Calculated properties

With ωB97X-D3(BJ), we obtain for gaseous Sb(OH)3⁻ (doublet, anion of: trihydroxoantimony) a Hirshfeld charge on the Sb atom of 0.11 e, a least positive Hirshfeld charge on one hydroxo ligand of -0.42 e, a most positive Hirshfeld charge on one hydroxo ligand of -0.30 e, a Hirshfeld spin population on the Sb atom of 0.81, a lowest Hirshfeld spin population on one hydroxo ligand of 0.06 and a highest Hirshfeld spin population on one hydroxo ligand of 0.07.

With ωB97X-D3(BJ), we obtain for gaseous SbCl2(OMe)⁺ (doublet, cation of: dichloro(methoxo)antimony) a Hirshfeld charge on the Sb atom of 0.74 e, a Hirshfeld charge on each Cl atom of -0.05 e, a Hirshfeld charge on the methoxo ligand of 0.35 e, a Hirshfeld spin population on the Sb atom of 0.01, a Hirshfeld spin population on each Cl atom of 0.01 and a Hirshfeld spin population on the methoxo ligand of 0.98.